We ran hybrid DFT (HSE06) on a Ga vacancy near the interface of a HfO2 layer on a GaAs(110) substrate (7.1 Å toward the GaAs interior from interface 2, at the lower (110) face of GaAs against HfO2, 4 As neighbour shell) (remark: one site in one model; a metastable level; this method missed its lab check) and found that its vertical CTL from q = -1 to q = -2 with respect to the GaAs VBM is 0.64 eV, its ionic relaxation energy in charge state -2 after a vertical transition from charge state -1 is 0.29 eV, its vertical CTL from q = -2 to q = -1 with respect to the GaAs VBM is 0.15 eV, its ionic relaxation energy in charge state -1 after a vertical transition from charge state -2 is 0.20 eV and its total mass-weighted displacement, -1/-2 is 3.7 amu^½ Å. When an As vacancy near the interface of pseudomorphic In0.5Ga0.5P on GaAs(001) (2.1 Å into the GaAs from interface 1, at a site bonded to 4 Ga) is calculated with hybrid DFT (HSE06) (remark: one site in one model; a metastable level; the defect moves or rebonds away from this site; includes a wider rearrangement of the stack; not converged with the cell's size; this method missed its lab check), the vertical CTL from q = -2 to q = -3 with respect to the GaAs VBM is 1.28 eV, the ionic relaxation energy in charge state -3 after a vertical transition from charge state -2 is 0.49 eV, the vertical CTL from q = -3 to q = -2 with respect to the GaAs VBM is 0.58 eV, the ionic relaxation energy in charge state -2 after a vertical transition from charge state -3 is 0.21 eV and the total mass-weighted displacement, -2/-3 is 8.3 amu^½ Å. When a regular As-As bond near the Al2O3/As-terminated GaAs(001) interface (1.5 Å into the GaAs from interface 2, the lower As-terminated (001) face of GaAs against Al2O3, at a site bonded to 1 Al + 1 As + 2 Ga) is calculated with hybrid DFT (HSE06) (remark: one site in one model; one charge is only metastable; a lower state of another sort isn't counted; a charge may be bound only by the small cell; this method missed its lab check), the vertical CTL from q = -1 to q = 0 with respect to the GaAs VBM is 0.90 eV, the ionic relaxation energy in charge state 0 after a vertical transition from charge state -1 is 0.37 eV and the total mass-weighted displacement, 0/-1 is 3.9 amu^½ Å. When an As vacancy in the interfacial region of pseudomorphic Al0.25Ga0.75As on GaAs(001) (7.8 Å into Al0.25Ga0.75As from interface no. 2, site having 1 Al and 3 Ga atoms as bonding partners) is calculated with hybrid DFT (HSE06) (remark: one site in one model; a metastable level; not converged with the cell's size; this method missed its lab check; includes rebonding), the vertical CTL from q = -1 to q = -2 with respect to the GaAs VBM is 1.60 eV, the ionic relaxation energy in charge state -2 after a vertical transition from charge state -1 is 0.45 eV, the vertical CTL from q = -2 to q = -1 with respect to the GaAs VBM is 0.71 eV, the ionic relaxation energy in charge state -1 after a vertical transition from charge state -2 is 0.44 eV and the total mass-weighted displacement, -1/-2 is 11.0 amu^½ Å.